Calculated properties

| Crystal | Symmetry | System | Functional | Remark | Result |
|---|---|---|---|---|---|
| Pb3Zr2TiO9 | Cm | - | r²SCAN | - | static ε_r 91.1 |
| TaRhSi | No. 62 | free carriers (electrons) | HSE06 + SOC | - | maximum S²σ/τ at 300 K 0.76 ×10¹⁰ W/(m K² s); maximum S²σ/τ at 600 K 1.3 ×10¹⁰ W/(m K² s); maximum S²σ/τ at 900 K 1.7 ×10¹⁰ W/(m K² s) |
| hexagonal gadolinium(III) hydroxide | - | - | r²SCAN | - | average on-site harmonic force constant for gadolinium 231 N/m; average on-site harmonic force constant for oxygen 367 N/m; average on-site harmonic force constant for hydrogen 284 N/m |
| ordered BaSe0.5S0.5 | No. 166 | at 600 K | r²SCAN+rVV10 | - | lattice thermal conductivity κ_L in the a direction 2.4 W m-1 K-1; κ_L along b 2.4 W m-1 K-1; κ_L along c 2.6 W m-1 K-1 |
| Ag2SnTe2Se | No. 36 | - | r²SCAN+rVV10 | - | average on-site harmonic force constant for silver 50 N/m; average on-site harmonic force constant for tin 147 N/m; average on-site harmonic force constant for tellurium 106 N/m; average on-site harmonic force constant for selenium 98 N/m |
| InCrWO6 | P-31c | - | r²SCAN+U and HSE06 | - | electronic contribution to the dielectric constant 4.80; ε_ionic 16.3; refr. index 2.19; Δn 0.228; R (below E_g) 0.139; α_el 13.6 Å³ per formula unit |
| AlGeO3 | P-31m | - | r²SCAN | - | effective LO phonon energy ħω_LO 86 meV |
| GeV4S8 | F-43m | - | r²SCAN | - | phonon free energy at 50 K 46 meV per atom; phonon free energy at 100 K 45 meV per atom; phonon free energy at 200 K 33 meV per atom; phonon free energy at 298 K 12 meV per atom; phonon free energy at 600 K -91 meV per atom; phonon free energy at 1000 K -287 meV per atom |
| AlAsSe3 | No. 12 | - | r²SCAN+rVV10 | without LO-TO splitting | maximum zone-center phonon frequency (no LO-TO splitting) 397 cm-1 |
| NaAlSi2O6 jadeite | - | - | r²SCAN | - | mean vibrational wavenumber of the Na sublattice 214 cm-1; mean vibrational wavenumber of the Al sublattice 403 cm-1; mean vibrational wavenumber of the Si sublattice 602 cm-1; mean vibrational wavenumber of the O sublattice 538 cm-1 |
| LaVN3 | No. 1 | - | r²SCAN | signs depend on the cell's orientation | piezoelectric stress coefficient e11 0.96 C/m²; piezoelectric stress coefficient e12 -0.34 C/m²; piezoelectric stress coefficient e13 0.33 C/m²; piezoelectric stress coefficient e14 -0.15 C/m²; piezoelectric stress coefficient e15 -0.90 C/m²; piezoelectric stress coefficient e16 1.27 C/m² |
| Cs3ZnCl5 | No. 140 | - | r²SCAN and r²SCAN+rVV10 | - | electronic contribution to the dielectric constant 2.63; ε_ionic 3.07; refr. index 1.62; Δn 0.003; R (below E_g) 0.056; α_el 25.0 Å³ per formula unit |
| Ba4BiAsO | No. 107 | valence-band holes | HSE06 + SOC | - | thermopower at 900 K for a doping level of 1e+18 cm⁻³ 375 μV/K; thermopower at 900 K for a doping level of 1e+19 cm⁻³ 325 μV/K; thermopower at 900 K for a doping level of 1e+20 cm⁻³ 152 μV/K; thermopower at 900 K for a doping level of 1e+21 cm⁻³ 60 μV/K |
| Ag3Ga3SiSe8 | P-4 | electrons | r²SCAN + SOC | - | thermopower at 600 K for a doping level of 1e+18 cm⁻³ -356 μV/K; thermopower at 600 K for a doping level of 1e+19 cm⁻³ -173 μV/K; thermopower at 600 K for a doping level of 1e+20 cm⁻³ -55 μV/K |
| hexagonal diplatinum silicide | - | - | r²SCAN | - | percent expansion of the a axis for 1% volume expansion 0.24; Δc/c_0 in percent at a ΔV/V_0 of 1% 0.52 |
| VFeRuAl | No. 216 | - | r²SCAN | - | mean vibrational wavenumber of the V sublattice 253 cm-1; mean vibrational wavenumber of the Fe sublattice 241 cm-1; mean vibrational wavenumber of the Ru sublattice 211 cm-1; mean vibrational wavenumber of the Al sublattice 345 cm-1 |
| Na3SnSi3O9F | No. 12 | valence-band holes | HSE06 + SOC | The holes are so heavy that they may hop rather than move in bands, which the calculation assumes | thermopower at 600 K for a doping level of 1e+18 cm⁻³ 748 μV/K; thermopower at 600 K for a doping level of 1e+19 cm⁻³ 550 μV/K; thermopower at 600 K for a doping level of 1e+20 cm⁻³ 351 μV/K; thermopower at 600 K for a doping level of 1e+21 cm⁻³ 152 μV/K |
| ScFe4Al8 | No. 139 | - | r²SCAN | - | percent expansion of the a axis for 1% volume expansion 0.32; Δc/c_0 in percent at a ΔV/V_0 of 1% 0.35 |
| AmOBr | P4/nmm | at 600 K | r²SCAN+rVV10 | - | phonon frequency below which 50% of the heat is carried 56 cm-1; phonon frequency below which 90% of the heat is carried 350 cm-1 |
| Al9Si2O16(BO3) | Cm | - | r²SCAN | without LO-TO splitting | maximum zone-center phonon frequency (no LO-TO splitting) 1359 cm-1 |
| Mn5Ge2 | Ibam | - | r²SCAN | - | mean vibrational wavenumber of the Mn sublattice 166 cm-1; mean vibrational wavenumber of the Ge sublattice 170 cm-1 |
| NaErO2 | C2/c | at 600 K | r²SCAN | - | median mean free path of heat-carrying phonons 20 nm; thermal-conductivity-weighted median phonon group velocity 3.0 km/s; median lifetime of heat-carrying phonons 6.7 ps |
| Suzuki-type Li6MgBr8 | Fm-3m | holes | HSE06 + SOC | - | thermopower at 900 K for a doping level of 1e+18 cm⁻³ 787 μV/K; thermopower at 900 K for a doping level of 1e+19 cm⁻³ 588 μV/K; thermopower at 900 K for a doping level of 1e+20 cm⁻³ 391 μV/K; thermopower at 900 K for a doping level of 1e+21 cm⁻³ 199 μV/K |
| BaMn(BO3)2 | No. 148 | at 600 K | r²SCAN+U | - | phonon frequency below which 50% of the heat is carried 64 cm-1; phonon frequency below which 90% of the heat is carried 327 cm-1 |